An In atom (bonded to 5 O at 2.14 to 2.20 Å) in amorphous 3:1:1 indium-gallium-zinc oxide (defect-free, melt-quenched sample 5) was studied in r2SCAN (remark: such values missed their lab check, which had only other elements; a learned potential made the glass), where its ¹¹⁵In C_Q equals 205 MHz and its electric field gradient asymmetry parameter equals 0.22. Within r2SCAN, an In atom (bonded to 5 O; to 6 O without the defect; 2.51 Å from the defect) at an O vacancy holding two H (charge 0; as two H on metals; the missing O was bonded to 2 In and 1 Zn; nearest metals Zn at 2.0 Å, In at 2.2 Å, In at 2.5 Å, Zn at 2.7 Å and In at 3.5 Å) in amorphous oxide of In and Zn in the atomic ratio 5:1 (remark: such values missed their lab check, which had only other elements; a learned potential made the glass; includes a lasting rearrangement of the glass) is found to have a ¹¹⁵In C_Q of -264 MHz and an electric field gradient asymmetry parameter of 0.50.